| Crystal | Space group | System | Functional | Remark | Result |
|---|---|---|---|---|---|
| parallel-stacked heterobilayer of SnSe₂ on GaSe sliding from the AbbA BcA to the AbbA CaB configuration | - | anion positions in capital letters, lowest plane first, strained to remove the lattice mismatch | HSE06-D3(BJ) on r2SCAN+rVV10 geometries | not checked against measurements | change in the electrostatic potential step (vacuum above minus below) 46.3 mV; switchable 2D polarization (half the magnitude of the change in the vertical dipole per area) 0.205 pC/m |
| 4H-silicon carbide | - | substitutional Mn impurity at the C site, 4H host, Mn shifted off the k-type C site on relaxation, akin to an interstitial next to a vacancy, q = +2 with 3 unpaired e⁻, scattering by free electrons and holes ignored, orientation-averaged | r2SCAN + T-matrix and Boltzmann transport | this method missed its lab check on dopants that give free carriers; the defect's scattering is probably a little low; leaves out scattering by the defect's spin or reorientation; rough, as it's largely extrapolated to long waves | lattice thermal conductivity at 300 K (1e21 defects/cm³) 56.6 W/(m K) |
| In-Ga-Zn oxide (amorphous, 1:1:4 metal atomic ratio) | - | Ga atom (neighbours O at 1.82, 1.86 and 1.90 Å; nearest metal In at 3.02 Å; 1.74 Å from the defect) with the most spin in its sphere at an O vacancy (charge +1; the missing O was bonded to 1 In, 1 Ga and 1 Zn; nearest metals Ga at 1.7 Å, In at 2.1 Å, Zn at 2.4 Å, In at 3.5 Å and In at 3.5 Å) | HSE06 on r2SCAN geometries | not checked against measurements; a learned potential made the glass; it may ionize in a larger cell; this method's Ga and In couplings were 30 to 70% too small in two measured radicals; the isotropic part lacks core polarization; this form is never the stable one in HSE06 | isotropic ⁶⁹Ga hyperfine coupling 1721 MHz; principal ⁶⁹Ga hyperfine value (smallest in size) 1662 MHz; principal ⁶⁹Ga hyperfine value (middle in size) 1668 MHz; principal ⁶⁹Ga hyperfine value (largest in size) 1833 MHz |
| near-interface regular In–O bond, a-Al₂O₃ on a-In₃GaZn₂O₈ | - | 1.7 Å into the amorphous In3GaZn2O8 from interface 1, total charge 0, reaction: In-O + H2 → In-H + H-O | HSE06 hybrid DFT | one path at one site in one model; not checked against measurements | forward barrier 0.45 eV; reverse barrier 0.07 eV; reaction energy (final less initial state) 0.38 eV |
| polar orthorhombic (Pca21) ZrO₂ with Mg on 3.12% of the cation sites and compensating vacancies on 1.56% of the O sites | - | zero stress, single Zr₃₁MgO₆₃ SQS cell, homogeneous polarization switching with polar and spacer layers interchanged | DFT (PBEsol) | the same calculation in r2SCAN+rVV10 missed its lab check; real films switch at far lower fields | intrinsic coercive field from the path's steepest slope (forward) 8.7 MV/cm; intrinsic coercive field from the path's steepest slope (backward) 6.9 MV/cm |
| magnesium-doped cubic rocksalt Al₀.₆₇Sc₀.₃₃N (12.5% of cation sites) with a compensating nitrogen deficiency of 4.17% of the N sites | - | zero external stress, random alloy modelled by one Al₂₆Sc₁₆Mg₆N₄₆ SQS | r2SCAN meta-GGA | the same calculation in r2SCAN+rVV10 missed its lab check | energy relative to the wurtzite phase 43.6 meV per formula unit |
| neutral Ne atom interacting with a neutral Cu atom in vacuum | - | lowest electronic state found, relative to the separated-atom limit | scalar-relativistic ωB97M-V | not checked against measurements | interaction energy (0.45 Å apart) 772.6 eV; interaction energy (0.5 Å apart) 560.3 eV; interaction energy (0.6 Å apart) 315.3 eV; interaction energy (0.7 Å apart) 189.7 eV; interaction energy (0.8 Å apart) 117.8 eV; interaction energy (0.9 Å apart) 72.45 eV |
| model SiOCH: methylated a-SiO₂, 2.8 Si-CH₃ nm⁻², 1.4 OH nm⁻² | - | reaction O-H* + Si(nPr)Cl3 → O-Si(nPr)Cl2* + HCl (Si(nPr)Cl3 = trichloro(propyl)silane), at a gas pressure of 10 Pa, in a 1.45 nm² simulation cell | transition-state theory on ωB97M-V//r2SCAN+rVV10 | r2SCAN+rVV10 missed its lab check on sticking probabilities; one patch of a glass that a learned potential made; the slab may have a lower form | log10 of the net rate per site in s⁻¹, ignoring competing reactions (150 °C) -7.9; log10 of the net rate per site in s⁻¹, ignoring competing reactions (250 °C) -6.8; log10 of the net rate per site in s⁻¹, ignoring competing reactions (350 °C) -6.1; log10 of the net rate per site in s⁻¹, ignoring competing reactions (450 °C) -5.6 |
| amorphous Al2O3 with 7.2 OH per nm², carrying the product of Mo(C6H6)2 → Mo(C6H6)* + C6H6 | - | reaction Mo(C6H6)* + H2 → MoH(C6H6)* + H* (with that H on an atom that held the fragment), 1.11 nm² cell | r2SCAN+rVV10 | one patch of a glass that a learned potential made; the precursor's own reaction is doubtful; the saddle may be that of another motion; the slab has a lower form | Bader charge of the reacting O atom at the transition state -1.53 e; Bader charge of the reacting Mo atom at the transition state 0.73 e |
| wurtzite gallium mononitride | - | point defect Ru(Ga), charge state +1, free-carrier scattering neglected, defect concentration 1 × 10²⁰ cm⁻³, T = 300 K, RTA | PBEsol (partly with r2SCAN force constants) + T-matrix and Boltzmann transport | the same calculation in r2SCAN missed its lab check on dopants that give free carriers; the defect's scattering is probably a little low; from a small supercell, whose images affect the defect strongly | phonon frequency (below which 50% of the heat is carried) 2.1 THz; phonon mean free path (below which 50% of the heat is carried) 780 nm |
| an isolated pair of neutral Cl and Cr atoms | - | lowest electronic state found, positive if the Cr end is positive | scalar-relativistic r2SCAN | - | dipole moment (0.5 Å apart) 3.14 D; dipole moment (0.6 Å apart) 2.35 D; dipole moment (0.7 Å apart) 2.26 D; dipole moment (0.8 Å apart) 1.94 D; dipole moment (0.9 Å apart) 2.11 D; dipole moment (1 Å apart) 1.53 D |
| electron-induced cleavage of a free RuI(CO)₃ molecule into neutral RuI(CO)₂, the CO⁺ fragment ion and 2 outgoing electrons | - | - | B2GP-PLYP-D3(BJ)//ωB97X-D3(BJ) | not checked against measurements | thermochemical threshold energy at 0 K 15.42 eV |
| unsaturated bond on Ge coordinated by three O atoms close to where nitrided GeO₂ meets the Ge(001) surface | - | z = 5.1 Å into amorphous GeO₂, with z = 0 at interface 1 | HSE06 hybrid DFT | one site in one model; the defect moves or rebonds away from this site; this method missed its lab check | transition level above valence band of Ge (+1/0) 0.38 eV; transition level below conduction band of Ge (+1/0) 0.29 eV; transition level above valence band of amorphous GeO2 (+1/0) 3.81 eV; transition level below conduction band of amorphous GeO2 (+1/0) 1.38 eV |
| NH₃(ads) on Cl-precovered Rh(111) with an Cl areal density of 4.0 × 10^14 cm⁻² | - | periodic surface cell of 1.01 square nanometres | rev-vdW-DF2 | - | net Bader charge on the adsorbate 0.20 e; work function change on adsorption -0.60 eV; highest harmonic wavenumber of the adsorbate 3445 cm-1 |
| a-HfO₂ with an OH site density of 6.7 sites/nm² | - | reaction O-H* + HfCp2Me2 → O-Hf(C5H5)Me2* + CpH (HfCp2Me2 = bis(cyclopentadienyl)dimethylhafnium) at a full inhibitor layer of acetic acid (bound by AcOH + OH* → C2H3O2* + H2O; 6.7 per nm²), less one molecule per cell,, 1.19 nm² periodic slab model | optB88-vdW//r2SCAN+rVV10 | not checked against measurements; a surface atom is drawn up, over an unknown barrier; one patch of a glass that a learned potential made | reaction energy (from the separated reactants to the adsorbed products) -0.92 eV; reaction energy (from the separated reactants to the separated products) -0.47 eV |
| bare Mo(110) | - | bis(cyclopentadienyl)dihydridomolybdenum adsorbed, 1.12 nm² cell | transition-state theory on rev-vdW-DF2//r2SCAN+rVV10 | this method missed its lab check on desorption; the adsorbed molecule has a nearly broken bond | Arrhenius activation energy of molecular desorption (250 °C) 3.31 eV; log10 of the rate constant of molecular desorption in s⁻¹ (150 °C) -21.2; log10 of the rate constant of molecular desorption in s⁻¹ (250 °C) -13.6; log10 of the rate constant of molecular desorption in s⁻¹ (350 °C) -8.5; log10 of the rate constant of molecular desorption in s⁻¹ (450 °C) -4.9 |
| gas-phase dissociative ionization e⁻ + MoCpMe(CO)3 → MoCpMe(CO)2 + CO⁺ + 2 e⁻ | - | - | ωB97M-V//ωB97X-D3(BJ) | not checked against measurements | thermochemical threshold energy at 0 K 15.68 eV |
| amorphous In-Ga-Zn oxide (In:Ga:Zn = 2:2:1) | - | Ga atom (bonded to 4 O; 3.73 Å from the defect) at interstitial H (charge +1; as a hydroxyl; nearest metals Ga at 2.4 Å, In at 2.5 Å, Ga at 2.5 Å, Zn at 2.6 Å and Ga at 2.9 Å) | r2SCAN meta-GGA | such values missed their lab check; a learned potential made the glass | quadrupole coupling C_Q of ⁷¹Ga 17.9 MHz; field-gradient asymmetry η 0.67 |
| zinc-blende GaAs | F-43m | P on Ga's site, charge +1, spin 1/2, about C3v symmetry, nucleus: Ga with 4 As at 2.44 to 2.49 Å, 2.49 Å from the atom with the most spin, mean of 3 alike | HSE06 hybrid DFT | rough, as it's sensitive to the k-mesh; the isotropic part lacks core polarization | isotropic ⁶⁹Ga hyperfine coupling a -17.9 MHz; axial ⁶⁹Ga hyperfine coupling b (A∥ = a + 2b) 0.41 MHz |
| antipolar Pbca HfO₂ co-doped with 3.12% Al and 3.12% Sc on the cation sublattice and charge-compensated by 1.56% vacancies on the O sublattice | - | zero external stress, random alloy modelled by one Hf₃₀AlScO₆₃ SQS | HSE06 on r2SCAN+rVV10 geometries | not checked against measurements | energy relative to the polar Pca21 phase -7.6 meV per formula unit |
| neutral Mn atom interacting with a neutral Hf atom in vacuum | - | lowest-lying state found, central collision (b = 0), energy in the centre-of-mass frame | scalar-relativistic CCSD(T) | not checked against measurements; lacks spin-orbit coupling, which matters here | distance of closest approach (at 100 eV) 1.033 Å |
| wurtzite aluminium nitride | P6₃mc | point defect Ge(N), spin state with total moment 2 μB for defect charge +1 and 1 μB for defect charge 0 | HISS | such values missed their lab check | relaxation energy (charge +1, from the geometry of charge 0) 0.81 eV; Huang Rhys factor (charge +1, from the geometry of charge 0) 16; effective phonon energy (charge +1, along the +1/0 configuration coordinate) 43 meV; relaxation energy (charge 0, from the geometry of charge +1) 0.87 eV; Huang Rhys factor (charge 0, from the geometry of charge +1) 15; effective phonon energy (charge 0, along the +1/0 configuration coordinate) 49 meV |
| H interstitial in amorphous In-Ga-O (In:Ga = 2:1) | - | - | HSE06 hybrid DFT | a learned potential made the glass; not checked against measurements | standard deviation over sites of the lowest single-hop barrier (charge +1, the proton moves to another O) 0.26 eV |
| pristine ruthenium (0001) substrate | - | surface Ru atom (bonded to H and 9 Ru, and to 2 C of the adsorbate; 0.2 Å above the adsorbate-free surface's top heavy atom) beside the adsorbed product of the step Et* → CH2=CH2* + H* (earlier: Et is adsorbed alone), θ = 0.99 nm⁻² | RPBE ΔSCF on r2SCAN+rVV10 geometries | the product may have lower forms | core-level Ru 3d5/2 binding energy (from the Fermi level, calibrated to one measured line) 279.96 eV; core-level Ru 3d5/2 binding-energy shift (relative to the substrate's own line) -0.04 eV |
| tetragonal (P42/nmc) HfO₂:Sr with Sr at a cation-site fraction of 6.25% and compensating V_O at an O-site fraction of 3.12% | - | zero external stress, random alloy modelled by one Hf₃₀Sr₂O₆₂ SQS | DFT (PBEsol) | not checked against measurements; the tetragonal cell is distorted, and is tetragonal only on average | shortest edge of the pseudocubic cell 5.089 Å; middle edge of the pseudocubic cell 5.106 Å; longest edge of the pseudocubic cell 5.149 Å |
| self-supporting (110)-cut sheet of tetragonal anatase (I41/amd) TiO₂ made up of 8 layers of cations | - | no adsorbates | HSE06 on r2SCAN+rVV10 geometries | not checked against measurements; these methods wrongly put other TiO2 phases below rutile | energy relative to the bulk rutile (P42/mnm) phase 387.6 meV per cation; energy of the crystal that it was cut from relative to the bulk rutile (P42/mnm) phase -91.7 meV per cation |
| In-Ga-Zn oxide (amorphous, 2:3:1 metal atomic ratio) | - | O atom (bonded to 2 In and 1 Ga; 1.62 Å from the defect) at interstitial H (charge -1; as a hydroxyl; nearest metals Ga at 2.5 Å, Ga at 2.6 Å, Ga at 2.6 Å, In at 2.9 Å and In at 2.9 Å) | LAK on r2SCAN geometries | such values missed their lab check; a learned potential made the glass; it may ionize in a larger cell; metals trap two of the electrons, and in HSE06 such forms are almost never as stable as charge +1 | quadrupole coupling C_Q of ¹⁷O 3.49 MHz |
| Pca21-phase Hf₀.₅Zr₀.₅O₂ with W on 6.25% and vacancies on 3.12% of the cation sites, the vacancies compensating the dopant charge | - | zero external stress, random alloy modelled by one Zr₁₅Hf₁₄W₂O₆₄ SQS | r2SCAN+rVV10 | - | mean Born effective charge of W 6.73 e; mean Born effective charge of Hf 5.30 e; mean Born effective charge of Zr 5.34 e; mean Born effective charge of O -2.62 e |
| scission of surface-bound CHC(O)O into surface-bound CO₂ and CH on Ir(111) | - | - | harmonic transition-state theory on RPBE//rev-vdW-DF2 | - | log10 of the forward rate constant in s⁻¹ (200 °C) 7.1; log10 of the forward rate constant in s⁻¹ (300 °C) 8.3; log10 of the forward rate constant in s⁻¹ (400 °C) 9.1; log10 of the backward rate constant in s⁻¹ (300 °C, per site at unit coverages) -3.8 |
| Zr₅Pd₉P₇ | Amm2 | r²SCAN meta-GGA geometry, axes labelled b, c, a from longest to shortest | HSE06 hybrid DFT | - | mean Fermi velocity 2.79 ×10⁵ m/s |
| sinoite (disilicon dinitride oxide) | - | (V(Si)–O(N)) defect complex, charge -1, atom: N with 1 N at 1.57 Å and 2 Si at 1.74 to 1.80 Å, 1.2 Å from the defect | HSE06 ΔSCF on r2SCAN geometries | such values missed their lab check | core-level N 1s binding-energy shift (relative to the perfect crystal) 0.08 eV |
| bare TiN(100) | - | C atom (bonded to 3 H and C; one of 2 alike) of intact adsorbed acetylacetone (enol), coverage 0.86 per nm² | r2SCAN on r2SCAN+rVV10 geometries | - | Bader charge of C (ground state) 0.08 e; range of the initial-state C 1s shifts over the like atoms (highest less lowest) 0.28 eV |